Compound & Symmetry & measured & Theory & Result \\
\hline
monoclinic VSrBaS$_4$ & P2$_1$/m & - & hybrid DFT (HSE06) & computed smallest valence-to-conduction band separation at the same k-point 1.44 eV \\
C15H14Br2N2O3 & P-1 & - & r2SCAN+rVV10 & computed smallest valence-to-conduction band separation at the same k-point 2.57 eV \\
Sr2MnNpS6 & P21/c & - & hybrid DFT (HSE06) & computed smallest valence-to-conduction band separation at the same k-point 0.31 eV \\
monoclinic PuThCa$_2$N$_4$ & P2/m & - & hybrid DFT (HSE06) & computed smallest valence-to-conduction band separation at the same k-point 1.72 eV \\
monoclinic WVCa$_2$O$_6$ & C2/m & - & hybrid DFT (HSE06) & computed smallest valence-to-conduction band separation at the same k-point 1.43 eV; computed E$_g$^SOC 1.11 eV \\
rhombohedral Ta$_2$Li$_{16}$ON$_8$ & R$\bar{3}$ & - & hybrid DFT (HSE06) & computed smallest valence-to-conduction band separation at the same k-point 4.60 eV; computed E$_g$^SOC 4.50 eV; computed smallest direct gap including spin–orbit coupling (SOC) 4.59 eV \\
LiNbO3-type SnMgO$_3$ & - & SnMgO3 (phase not stated): optical gap = 3.38 eV (film, direct allowed, spray-deposited from 1:1 Mg:Sn solution, annealed at 500 C, Tauc plot) & hybrid DFT (HSE06) & computed smallest valence-to-conduction band separation at the same k-point 4.27 eV; computed E$_g$^SOC 4.14 eV; computed smallest direct gap including spin–orbit coupling (SOC) 4.26 eV \\
hexagonal Mg$_{12}$Ba$_2$Si$_7$ & P$\bar{6}$ & - & hybrid DFT (HSE06) & computed smallest valence-to-conduction band separation at the same k-point 0.22 eV; computed E$_g$^SOC 0.18 eV; computed smallest direct gap including spin–orbit coupling (SOC) 0.22 eV \\
triclinic Sn$_2$NpTlCl$_8$ & P$\bar{1}$ & - & r2SCAN+rVV10 & computed smallest valence-to-conduction band separation at the same k-point 1.91 eV; computed E$_g$^SOC 1.62 eV \\
Sr3Co3N5 & P-1 & - & hybrid DFT (HSE06) & computed smallest valence-to-conduction band separation at the same k-point 1.52 eV \\
Nb2SbO7F & Cmmm & - & hybrid DFT (HSE06) & computed smallest valence-to-conduction band separation at the same k-point 3.79 eV; computed E$_g$^SOC 3.17 eV; computed smallest direct gap including spin–orbit coupling (SOC) 3.79 eV \\
Sr2PtCl8 & C2/m & - & hybrid DFT (HSE06) & computed smallest valence-to-conduction band separation at the same k-point 3.01 eV; computed E$_g$^SOC 2.99 eV; computed smallest direct gap including spin–orbit coupling (SOC) 2.99 eV \\